Relaxed structures from a DFT study of the etch step *OH + *OH → *O + H2O(g) (H2O forming from OH and a neighbouring OH; once the site has reacted with 2 HBr) on bare RuO2(110)

They can include metastable forms and reference structures, such as a clean host or a free molecule. Learned potentials proposed many of the starting structures, and made any amorphous part.

A slab (BrHO72Ru36, net moment 9.3 μB), relaxed in r2SCAN+rVV10 with the first 36 atoms held:
110
Lattice="11.253 0 0 -4.1649 10.4539 0 0 0 22.5" pbc="T T F"
O 0 0 6
O 8.683 1.742 6
O 6.114 3.484 6
O 3.544 5.227 6
O 0.975 6.969 6
O -1.594 8.711 6
O 2.367 0.725 7.229
Ru 4.341 0.871 7.229
Ru 9.967 0.871 7.229
O 6.316 1.017 7.229
O -0.202 2.467 7.229
Ru 1.772 2.613 7.229
Ru 7.398 2.613 7.229
O 3.746 2.759 7.229
O 8.481 4.21 7.229
Ru -0.797 4.356 7.229
Ru 4.829 4.356 7.229
O 1.177 4.501 7.229
O 5.911 5.952 7.229
Ru 2.26 6.098 7.229
Ru 7.886 6.098 7.229
O -1.392 6.244 7.229
O 3.342 7.694 7.229
Ru -0.31 7.84 7.229
Ru 5.316 7.84 7.229
O 7.29 7.986 7.229
O 0.773 9.436 7.229
Ru -2.879 9.582 7.229
Ru 2.747 9.582 7.229
O 4.721 9.728 7.229
O 0 0 8.457
O 8.683 1.742 8.457
O 6.114 3.484 8.457
O 3.544 5.227 8.457
O 0.975 6.969 8.457
O -1.594 8.711 8.457
O 4.339 0.866 9.105
O 1.774 2.608 9.105
O -0.797 4.358 9.101
O 7.888 6.101 9.102
O 5.318 7.841 9.101
O 2.742 9.582 9.105
Ru 5.61 0.007 10.342
Ru 3.069 1.729 10.342
Ru 0.488 3.484 10.322
Ru -2.081 5.229 10.328
Ru 6.602 6.971 10.328
Ru 4.031 8.712 10.322
Ru 11.25 0.002 10.413
O 1.974 0.144 10.389
O 6.704 1.597 10.373
Ru 8.678 1.745 10.412
O -0.6 1.89 10.378
O 4.142 3.334 10.374
Ru 6.114 3.485 10.412
O 8.088 3.634 10.374
O 1.574 5.078 10.376
Ru 3.548 5.223 10.413
O 5.522 5.373 10.374
O -0.997 6.821 10.385
Ru 0.978 6.967 10.414
O 2.953 7.112 10.378
O 7.681 8.568 10.385
Ru -1.596 8.71 10.428
O 0.378 8.856 10.389
O 5.11 10.31 10.376
O 4.344 0.874 11.607
O 1.772 2.613 11.555
O -0.797 4.357 11.569
O 7.887 6.099 11.569
O 5.317 7.842 11.569
O 2.746 9.582 11.555
O 11.226 0.016 12.345
O 8.666 1.753 12.335
O 6.115 3.485 12.335
O 3.561 5.214 12.336
O 0.999 6.95 12.345
O -1.606 8.695 12.346
Ru 1.77 2.605 13.403
Ru -0.797 4.356 13.422
Ru 7.887 6.1 13.421
Ru 5.316 7.841 13.422
Ru 2.74 9.578 13.403
O 2.349 0.729 13.545
O 0.783 9.421 13.545
Ru 4.335 0.861 13.562
O 6.31 0.986 13.591
O -0.196 2.49 13.612
O 3.721 2.742 13.591
O 8.493 4.235 13.625
O 1.173 4.471 13.615
O 5.931 5.973 13.625
O -1.397 6.235 13.604
O 3.36 7.709 13.611
Ru -0.277 7.817 13.594
O 7.284 7.979 13.604
Ru -2.913 9.605 13.594
O 4.694 9.713 13.616
Ru 9.938 0.888 13.675
Ru 7.387 2.609 13.666
Ru 4.83 4.342 13.666
Ru 2.286 6.076 13.674
O 11.207 0.028 14.747
O 1.018 6.937 14.747
O 8.665 1.762 14.798
O 6.111 3.48 14.789
O 3.57 5.216 14.796
O -1.6 8.704 14.878
H -1.2 9.294 15.546
Br 4.284 0.785 16.032

A slab (Br2H2O72Ru36, net moment 8.1 μB), relaxed in r2SCAN+rVV10 with the first 36 atoms held:
112
Lattice="11.253 0 0 -4.1649 10.4539 0 0 0 22.5" pbc="T T F"
O 0 0 6
O 8.683 1.742 6
O 6.114 3.484 6
O 3.544 5.227 6
O 0.975 6.969 6
O -1.594 8.711 6
O 2.367 0.725 7.229
Ru 4.341 0.871 7.229
Ru 9.967 0.871 7.229
O 6.316 1.017 7.229
O -0.202 2.467 7.229
Ru 1.772 2.613 7.229
Ru 7.398 2.613 7.229
O 3.746 2.759 7.229
O 8.481 4.21 7.229
Ru -0.797 4.356 7.229
Ru 4.829 4.356 7.229
O 1.177 4.501 7.229
O 5.911 5.952 7.229
Ru 2.26 6.098 7.229
Ru 7.886 6.098 7.229
O -1.392 6.244 7.229
O 3.342 7.694 7.229
Ru -0.31 7.84 7.229
Ru 5.316 7.84 7.229
O 7.29 7.986 7.229
O 0.773 9.436 7.229
Ru -2.879 9.582 7.229
Ru 2.747 9.582 7.229
O 4.721 9.728 7.229
O 0 0 8.457
O 8.683 1.742 8.457
O 6.114 3.484 8.457
O 3.544 5.227 8.457
O 0.975 6.969 8.457
O -1.594 8.711 8.457
O 4.342 0.863 9.111
O 1.777 2.608 9.104
O -0.797 4.36 9.099
O 7.889 6.1 9.099
O 5.31 7.842 9.104
O 2.739 9.581 9.111
Ru 3.072 1.728 10.342
Ru 0.489 3.487 10.319
Ru -2.081 5.229 10.326
Ru 6.603 6.971 10.319
Ru 4.013 8.72 10.342
Ru 11.247 0.003 10.408
O 1.973 0.144 10.39
O 6.706 1.592 10.369
Ru 8.679 1.745 10.41
O -0.599 1.893 10.372
O 4.145 3.332 10.374
Ru 6.118 3.481 10.41
O 8.09 3.634 10.367
O 1.574 5.08 10.381
Ru 3.549 5.223 10.408
O 5.524 5.371 10.373
O -1.001 6.821 10.38
Ru 0.973 6.968 10.421
O 2.948 7.113 10.39
O 7.681 8.569 10.381
Ru -1.596 8.709 10.42
O 0.379 8.857 10.391
O 5.106 10.31 10.374
Ru 1.459 10.45 10.359
O 1.768 2.617 11.549
O 5.322 7.838 11.549
O 4.348 0.872 11.61
O -0.797 4.358 11.569
O 7.888 6.099 11.569
O 2.745 9.588 11.61
O 11.217 0.024 12.334
O 8.666 1.755 12.328
O 6.133 3.472 12.329
O 3.58 5.202 12.333
O 0.965 6.952 12.347
O -1.608 8.696 12.347
Ru 1.767 2.612 13.397
Ru -0.796 4.358 13.422
Ru 7.887 6.099 13.422
Ru 5.317 7.835 13.397
O 2.335 0.733 13.508
O 3.361 7.667 13.508
Ru 4.328 0.863 13.564
O 6.301 0.993 13.622
O -0.198 2.496 13.626
O 3.724 2.746 13.555
O 8.497 4.233 13.628
O 1.179 4.49 13.599
O 5.936 5.967 13.624
Ru 2.309 6.064 13.584
O -1.396 6.24 13.623
Ru -0.309 7.843 13.577
O 7.28 7.983 13.599
O 0.76 9.42 13.566
Ru -2.929 9.616 13.584
Ru 2.744 9.566 13.564
O 4.717 9.702 13.555
Ru 9.932 0.884 13.666
Ru 7.39 2.599 13.667
Ru 4.854 4.327 13.664
O 11.203 0.036 14.741
O 3.597 5.194 14.742
O 8.668 1.751 14.798
O 6.128 3.474 14.794
O 0.996 6.936 14.87
O -1.634 8.719 14.871
H 1.406 7.52 15.536
H -1.243 9.317 15.536
Br 4.11 0.899 16.017
Br 2.858 9.378 16.017

A slab (Br2H2O72Ru36, net moment 8.4 μB), relaxed in r2SCAN+rVV10 with the first 36 atoms held:
112
Lattice="11.253 0 0 -4.1649 10.4539 0 0 0 22.5" pbc="T T F"
O 0 0 6
O 8.683 1.742 6
O 6.114 3.484 6
O 3.544 5.227 6
O 0.975 6.969 6
O -1.594 8.711 6
O 2.367 0.725 7.229
Ru 4.341 0.871 7.229
Ru 9.967 0.871 7.229
O 6.316 1.017 7.229
O -0.202 2.467 7.229
Ru 1.772 2.613 7.229
Ru 7.398 2.613 7.229
O 3.746 2.759 7.229
O 8.481 4.21 7.229
Ru -0.797 4.356 7.229
Ru 4.829 4.356 7.229
O 1.177 4.501 7.229
O 5.911 5.952 7.229
Ru 2.26 6.098 7.229
Ru 7.886 6.098 7.229
O -1.392 6.244 7.229
O 3.342 7.694 7.229
Ru -0.31 7.84 7.229
Ru 5.316 7.84 7.229
O 7.29 7.986 7.229
O 0.773 9.436 7.229
Ru -2.879 9.582 7.229
Ru 2.747 9.582 7.229
O 4.721 9.728 7.229
O 0 0 8.457
O 8.683 1.742 8.457
O 6.114 3.484 8.457
O 3.544 5.227 8.457
O 0.975 6.969 8.457
O -1.594 8.711 8.457
O 4.34 0.867 9.104
O 1.772 2.613 9.108
O -0.795 4.36 9.104
O 7.892 6.1 9.105
O 5.316 7.84 9.1
O 2.741 9.581 9.105
Ru 5.61 0.007 10.343
Ru 3.069 1.73 10.338
Ru 0.475 3.496 10.338
Ru -2.066 5.219 10.343
Ru 6.603 6.971 10.322
Ru 4.029 8.709 10.322
Ru 11.248 0.004 10.41
O 1.973 0.145 10.386
O 6.705 1.594 10.37
Ru 8.679 1.743 10.411
O -0.6 1.894 10.374
O 4.145 3.333 10.374
Ru 6.118 3.483 10.411
O 8.093 3.632 10.37
O 1.571 5.082 10.386
Ru 3.549 5.222 10.411
O 5.523 5.372 10.373
O -0.997 6.82 10.386
Ru 0.975 6.97 10.42
O 2.952 7.111 10.385
O 7.68 8.569 10.384
Ru -1.595 8.71 10.42
O 0.377 8.86 10.386
O 5.109 10.308 10.372
O 1.772 2.613 11.544
O 4.345 0.873 11.61
O -0.801 4.354 11.61
O 7.887 6.098 11.557
O 5.316 7.84 11.569
O 2.745 9.582 11.557
O 11.22 0.025 12.337
O 8.668 1.748 12.328
O 6.13 3.478 12.328
O 3.577 5.202 12.338
O 0.988 6.976 12.344
O -1.609 8.704 12.344
Ru 1.773 2.614 13.388
Ru 7.891 6.102 13.405
Ru 5.316 7.84 13.423
Ru 2.742 9.579 13.405
O 2.344 0.735 13.544
O 1.2 4.492 13.544
Ru 4.336 0.862 13.569
O 6.316 0.985 13.597
O -0.183 2.484 13.585
O 3.728 2.742 13.585
O 8.482 4.241 13.597
Ru -0.791 4.364 13.569
O 5.941 5.969 13.628
Ru 2.307 6.064 13.591
O -1.403 6.263 13.561
O 3.349 7.699 13.597
Ru -0.31 7.84 13.572
O 7.284 7.982 13.596
O 0.783 9.418 13.561
Ru -2.928 9.617 13.591
O 4.691 9.712 13.628
Ru 9.943 0.897 13.673
Ru 7.399 2.613 13.662
Ru 4.855 4.329 13.672
O 11.2 0.029 14.749
O 3.597 5.198 14.747
O 8.674 1.763 14.794
O 6.125 3.463 14.794
O 1.004 6.961 14.867
O -1.625 8.719 14.866
H 0.598 6.375 15.535
H -1.219 9.305 15.535
Br 4.28 0.789 16.032
Br -0.734 4.437 16.032

A slab (Br2O71Ru36, net moment 9.2 μB), relaxed in r2SCAN+rVV10 with the first 36 atoms held:
109
Lattice="11.253 0 0 -4.1649 10.4539 0 0 0 22.5" pbc="T T F"
O 0 0 6
O 8.683 1.742 6
O 6.114 3.484 6
O 3.544 5.227 6
O 0.975 6.969 6
O -1.594 8.711 6
O 2.367 0.725 7.229
Ru 4.341 0.871 7.229
Ru 9.968 0.871 7.229
O 6.316 1.017 7.229
O -0.202 2.468 7.229
Ru 1.772 2.613 7.229
Ru 7.398 2.613 7.229
O 3.746 2.759 7.229
O 8.481 4.21 7.229
Ru -0.797 4.356 7.229
Ru 4.829 4.356 7.229
O 1.177 4.501 7.229
O 5.911 5.952 7.229
Ru 2.26 6.098 7.229
Ru 7.886 6.098 7.229
O -1.392 6.244 7.229
O 3.342 7.694 7.229
Ru -0.31 7.84 7.229
Ru 5.316 7.84 7.229
O 7.29 7.986 7.229
O 0.773 9.436 7.229
Ru -2.879 9.582 7.229
Ru 2.747 9.582 7.229
O 4.721 9.728 7.229
O 0 0 8.457
O 8.683 1.742 8.457
O 6.114 3.484 8.457
O 3.544 5.227 8.457
O 0.975 6.969 8.457
O -1.594 8.711 8.457
O 4.34 0.866 9.101
O 1.766 2.612 9.105
O -0.795 4.359 9.106
O 7.893 6.099 9.105
O 5.318 7.844 9.101
O 2.744 9.579 9.102
Ru 3.055 1.739 10.321
Ru 0.471 3.495 10.345
Ru -2.065 5.219 10.345
Ru 6.604 6.971 10.321
Ru 4.032 8.711 10.327
Ru 1.459 10.452 10.328
Ru 0.001 0 10.411
O 1.975 0.144 10.388
O 6.703 1.596 10.369
Ru 8.677 1.744 10.409
O -0.601 1.89 10.383
O 4.141 3.334 10.365
Ru 6.114 3.485 10.407
O 8.089 3.633 10.372
O 1.571 5.08 10.383
Ru 3.549 5.223 10.408
O 5.523 5.373 10.365
O -0.997 6.823 10.395
Ru 0.975 6.97 10.412
O 2.953 7.112 10.379
O 7.685 8.567 10.389
Ru -1.595 8.711 10.448
O 0.378 8.858 10.391
O 5.112 10.309 10.38
O 4.339 0.868 11.568
O 1.771 2.612 11.553
O -0.797 4.356 11.614
O 7.888 6.101 11.553
O 5.319 7.841 11.565
O 2.746 9.582 11.566
O 11.235 0.01 12.342
O 8.651 1.752 12.325
O 6.108 3.484 12.331
O 3.575 5.208 12.327
O 1.003 6.964 12.338
O -1.595 8.715 12.38
Ru 4.336 0.865 13.422
Ru 1.763 2.612 13.4
Ru 7.893 6.101 13.401
Ru 5.32 7.846 13.419
Ru 2.744 9.577 13.419
O 2.36 0.737 13.594
O 6.292 0.991 13.621
O -0.191 2.479 13.57
O 3.727 2.731 13.615
O 8.473 4.243 13.58
Ru -0.794 4.363 13.589
O 1.196 4.473 13.575
O 5.939 5.974 13.613
O -1.4 6.254 13.555
O 3.367 7.707 13.612
Ru -0.261 7.8 13.629
O 7.285 7.982 13.592
O 0.782 9.438 13.603
Ru -2.934 9.618 13.64
O 4.696 9.715 13.615
Ru 9.935 0.901 13.652
Ru 7.388 2.626 13.657
Ru 4.841 4.347 13.668
Ru 2.299 6.067 13.652
O 1.047 6.928 14.737
O 11.181 0.036 14.751
O 8.653 1.758 14.776
O 6.105 3.478 14.793
O 3.581 5.214 14.79
Br -1.594 8.708 15.577
Br -0.795 4.382 16.013

A slab (Br2O71Ru36, net moment 9.2 μB), relaxed in r2SCAN+rVV10 with the first 36 atoms held:
109
Lattice="11.253 0 0 -4.1649 10.4539 0 0 0 22.5" pbc="T T F"
O 0 0 6
O 8.683 1.742 6
O 6.114 3.484 6
O 3.544 5.227 6
O 0.975 6.969 6
O -1.594 8.711 6
O 2.367 0.725 7.229
Ru 4.341 0.871 7.229
Ru 9.967 0.871 7.229
O 6.316 1.017 7.229
O -0.202 2.467 7.229
Ru 1.772 2.613 7.229
Ru 7.398 2.613 7.229
O 3.746 2.759 7.229
O 8.481 4.21 7.229
Ru -0.797 4.356 7.229
Ru 4.829 4.356 7.229
O 1.177 4.501 7.229
O 5.911 5.952 7.229
Ru 2.26 6.098 7.229
Ru 7.886 6.098 7.229
O -1.392 6.244 7.229
O 3.342 7.694 7.229
Ru -0.31 7.84 7.229
Ru 5.316 7.84 7.229
O 7.29 7.986 7.229
O 0.773 9.436 7.229
Ru -2.879 9.582 7.229
Ru 2.747 9.582 7.229
O 4.721 9.728 7.229
O 0 0 8.457
O 8.683 1.742 8.457
O 6.114 3.484 8.457
O 3.544 5.227 8.457
O 0.975 6.969 8.457
O -1.594 8.711 8.457
O 4.34 0.868 9.106
O 1.779 2.614 9.105
O -0.795 4.36 9.1
O 7.889 6.101 9.102
O 5.315 7.836 9.1
O 2.74 9.582 9.105
Ru 5.609 0.008 10.345
Ru 3.073 1.732 10.344
Ru 0.49 3.487 10.321
Ru -2.079 5.229 10.328
Ru 6.601 6.969 10.326
Ru 4.028 8.709 10.32
Ru 11.248 0.003 10.408
O 1.973 0.146 10.383
O 6.709 1.593 10.372
Ru 8.684 1.742 10.406
O -0.597 1.892 10.365
O 4.146 3.336 10.383
Ru 6.12 3.483 10.409
O 8.094 3.631 10.368
O 1.57 5.083 10.388
Ru 3.544 5.227 10.411
O 5.521 5.371 10.38
O -0.998 6.823 10.391
Ru 0.975 6.969 10.448
O 2.948 7.114 10.388
O 7.679 8.568 10.379
Ru -1.596 8.71 10.411
O 0.377 8.857 10.394
O 5.11 10.307 10.365
O 4.342 0.871 11.614
O 1.773 2.614 11.552
O -0.794 4.358 11.568
O 7.887 6.099 11.566
O 5.314 7.84 11.565
O 2.744 9.579 11.553
O 11.222 0.019 12.327
O 8.689 1.742 12.33
O 6.147 3.474 12.326
O 3.562 5.217 12.34
O -1.623 8.716 12.337
O 0.975 6.965 12.381
Ru 1.781 2.614 13.399
Ru -0.791 4.362 13.422
Ru 7.889 6.103 13.419
Ru 5.313 7.835 13.419
Ru 2.739 9.579 13.401
O 2.349 0.753 13.573
Ru 4.339 0.865 13.588
O 6.325 0.984 13.581
O -0.183 2.496 13.615
O 3.735 2.749 13.568
O 8.506 4.235 13.621
O 1.185 4.489 13.594
O 5.936 5.965 13.613
Ru 2.314 6.062 13.64
O -1.403 6.243 13.603
O 3.348 7.698 13.592
Ru -0.36 7.881 13.629
O 7.266 7.973 13.611
O 0.779 9.427 13.555
O 4.693 9.707 13.613
Ru 9.956 0.88 13.668
Ru 7.411 2.6 13.657
Ru 4.862 4.326 13.651
Ru -2.918 9.613 13.65
O -1.667 8.752 14.739
O 11.217 0.012 14.787
O 8.692 1.748 14.797
O 6.144 3.468 14.773
O 3.618 5.191 14.753
Br 0.974 6.973 15.576
Br 4.334 0.846 16.012

A slab (Br2O71Ru36, net moment 9.3 μB), relaxed in r2SCAN+rVV10 with the first 36 atoms held:
109
Lattice="11.253 0 0 -4.1649 10.4539 0 0 0 22.5" pbc="T T F"
O 0 0 6
O 8.683 1.742 6
O 6.114 3.484 6
O 3.544 5.227 6
O 0.975 6.969 6
O -1.594 8.711 6
O 2.367 0.725 7.229
Ru 4.341 0.871 7.229
Ru 9.967 0.871 7.229
O 6.316 1.017 7.229
O -0.202 2.467 7.229
Ru 1.772 2.613 7.229
Ru 7.398 2.613 7.229
O 3.746 2.759 7.229
O 8.481 4.21 7.229
Ru -0.797 4.356 7.229
Ru 4.829 4.356 7.229
O 1.177 4.501 7.229
O 5.911 5.952 7.229
Ru 2.26 6.098 7.229
Ru 7.886 6.098 7.229
O -1.392 6.244 7.229
O 3.342 7.694 7.229
Ru -0.31 7.84 7.229
Ru 5.316 7.84 7.229
O 7.29 7.986 7.229
O 0.773 9.436 7.229
Ru -2.879 9.582 7.229
Ru 2.747 9.582 7.229
O 4.721 9.728 7.229
O 0 0 8.457
O 8.683 1.742 8.457
O 6.114 3.484 8.457
O 3.544 5.227 8.457
O 0.975 6.969 8.457
O -1.594 8.711 8.457
O 4.349 0.867 9.105
O 1.778 2.621 9.1
O -0.792 4.364 9.102
O 7.891 6.106 9.1
O 5.31 7.845 9.105
O 2.747 9.583 9.106
Ru 3.061 1.743 10.319
Ru 0.492 3.491 10.326
Ru -2.078 5.233 10.326
Ru 6.6 6.974 10.319
Ru 4.014 8.724 10.346
Ru 1.48 10.442 10.346
Ru -0.001 0.007 10.407
O 1.973 0.151 10.369
O 6.715 1.595 10.377
Ru 8.688 1.748 10.406
O -0.592 1.896 10.362
O 4.145 3.341 10.381
Ru 6.121 3.486 10.407
O 8.095 3.636 10.363
O 1.573 5.085 10.397
Ru 3.547 5.231 10.411
O 5.524 5.373 10.369
O -0.997 6.828 10.397
O 2.948 7.119 10.391
O 7.684 8.572 10.381
Ru -1.592 8.716 10.411
O 0.384 8.858 10.391
O 5.11 10.313 10.377
Ru 0.977 6.972 10.454
O 4.342 0.866 11.555
O 1.775 2.611 11.56
O -0.795 4.359 11.566
O 7.883 6.1 11.56
O 5.312 7.839 11.555
O 2.741 9.574 11.619
O -0.008 0.034 12.325
O 8.701 1.768 12.326
O 6.149 3.49 12.326
O 3.583 5.231 12.34
O -1.605 8.749 12.34
O 0.98 6.978 12.386
Ru 4.354 0.873 13.403
Ru 1.789 2.623 13.411
Ru -0.782 4.378 13.421
Ru 7.889 6.118 13.412
Ru 5.314 7.853 13.403
O 2.386 0.758 13.622
O 6.304 1.022 13.556
O -0.175 2.514 13.626
O 3.758 2.739 13.592
O 8.514 4.253 13.626
O 1.196 4.495 13.558
O 5.935 5.982 13.622
Ru 2.326 6.067 13.633
O -1.406 6.259 13.558
O 3.365 7.691 13.614
Ru -0.364 7.89 13.633
O 7.268 7.99 13.593
O 0.761 9.457 13.613
Ru 2.755 9.595 13.589
O 4.731 9.719 13.557
Ru 9.967 0.89 13.653
Ru 7.417 2.619 13.653
Ru 4.876 4.34 13.666
Ru -2.912 9.621 13.666
O 11.237 0.033 14.788
O 8.699 1.764 14.776
O 6.151 3.482 14.787
O 3.613 5.165 14.761
O -1.678 8.752 14.761
Br 0.884 6.835 15.552
Br 2.844 9.727 16.016

A slab (Br2O71Ru36, net moment 9.7 μB), relaxed in r2SCAN+rVV10 with the first 36 atoms held:
109
Lattice="11.253 0 0 -4.1649 10.4539 0 0 0 22.5" pbc="T T F"
O 0 0 6
O 8.683 1.742 6
O 6.114 3.484 6
O 3.544 5.227 6
O 0.975 6.969 6
O -1.594 8.711 6
O 2.367 0.725 7.229
Ru 4.341 0.871 7.229
Ru 9.967 0.871 7.229
O 6.316 1.017 7.229
O -0.202 2.467 7.229
Ru 1.772 2.613 7.229
Ru 7.398 2.613 7.229
O 3.746 2.759 7.229
O 8.481 4.21 7.229
Ru -0.797 4.356 7.229
Ru 4.829 4.356 7.229
O 1.177 4.501 7.229
O 5.911 5.952 7.229
Ru 2.26 6.098 7.229
Ru 7.886 6.098 7.229
O -1.392 6.244 7.229
O 3.342 7.694 7.229
Ru -0.31 7.84 7.229
Ru 5.316 7.84 7.229
O 7.29 7.986 7.229
O 0.773 9.436 7.229
Ru -2.879 9.582 7.229
Ru 2.747 9.582 7.229
O 4.721 9.728 7.229
O 0 0 8.457
O 8.683 1.742 8.457
O 6.114 3.484 8.457
O 3.544 5.227 8.457
O 0.975 6.969 8.457
O -1.594 8.711 8.457
O 4.337 0.862 9.104
O 1.763 2.607 9.109
O -0.801 4.356 9.107
O 7.889 6.093 9.105
O 5.318 7.839 9.101
O 2.739 9.575 9.106
Ru 5.608 0.003 10.343
Ru 3.066 1.727 10.336
Ru 0.468 3.494 10.344
Ru -2.068 5.214 10.35
Ru 6.601 6.966 10.324
Ru 4.032 8.708 10.326
O 1.978 0.136 10.391
O 6.699 1.592 10.363
Ru 8.678 1.736 10.407
O -0.606 1.889 10.387
O 4.139 3.329 10.36
Ru 6.111 3.48 10.408
O 8.086 3.629 10.378
O 1.57 5.075 10.374
Ru 3.542 5.22 10.406
O 5.519 5.369 10.372
O -1.004 6.821 10.387
Ru 0.967 6.969 10.404
O 2.955 7.107 10.383
O 7.685 8.559 10.38
Ru -1.599 8.705 10.428
O 0.37 8.857 10.395
O 5.107 10.306 10.37
Ru -4.161 10.445 10.403
O 1.77 2.612 11.544
O 4.347 0.881 11.606
O -0.799 4.363 11.626
O 7.886 6.098 11.562
O 5.326 7.844 11.578
O 2.746 9.581 11.557
O 8.636 1.732 12.325
O 6.097 3.467 12.332
O 3.561 5.187 12.328
O 1.001 6.926 12.315
O 7.037 10.446 12.318
O -1.612 8.691 12.359
Ru 1.752 2.599 13.389
Ru 7.876 6.077 13.41
Ru 5.321 7.827 13.435
Ru 2.738 9.562 13.408
O 2.315 0.723 13.506
Ru -0.252 7.791 13.545
O 0.786 9.39 13.511
Ru 4.311 0.828 13.567
O 6.288 0.962 13.62
O -0.205 2.471 13.56
O 3.703 2.715 13.616
O 8.459 4.224 13.583
Ru -0.806 4.354 13.608
O 1.189 4.459 13.596
O 5.925 5.951 13.618
O -1.423 6.266 13.616
O 3.369 7.692 13.605
Ru -2.948 9.623 13.562
O 4.689 9.7 13.631
Ru 9.917 0.893 13.671
Ru 7.369 2.597 13.657
Ru 4.821 4.318 13.67
Ru 2.302 6.046 13.673
O 7.306 7.963 13.673
O 11.183 0.031 14.735
O 1.039 6.926 14.717
O 8.651 1.746 14.791
O 6.091 3.455 14.789
O 3.573 5.208 14.808
Br 4.104 0.528 15.978
Br -0.811 4.344 16.022
